[transition-state theory on rev-vdW-DF2//r2SCAN+rVV10] pristine Co(0001), reaction [C2H3O2]* + Hf(NMe2)4 → NMe2* + [C2H3O2]Hf(NMe2)3* (Hf(NMe2)4 = tetrakis(dimethylamido)hafnium) at a full inhibitor layer of acetic acid (bound by AcOH → C2H3O2* + ½ H2; 6.8 per nm²), less one molecule per cell,, 1.47 nm² surface unit cell, gas-phase pressure of 10 Pa (remark: not checked against measurements; an upper limit; from a constrained structure, not a true saddle; the final products' energy is unknown; the true top may be higher; with estimated vibrations): log10 of net reaction events per site per second at 150 °C, disregarding competing reactions = -24.1, log10 of net reaction events per site per second at 250 °C, disregarding competing reactions = -20.5, log10 of net reaction events per site per second at 350 °C, disregarding competing reactions = -18.1
[r2SCAN + Landauer transport] F at the Σ5 (310)[001] symmetric tilt grain boundary in fcc Ir, substituting for Ir, 4.28 solute atoms per nm² (remark: this method missed its lab check on pure metals' clean boundaries; the solute changed the boundary's structure; the functionals differ widely on the added resistance; may not be converged): additional specific resistance due to the solute = 0.084 fΩ m², RA = 0.873 fΩ m², average electron reflection coefficient = 64.1 %, Landauer G/A = 0.7341 ×10¹⁵ S/m²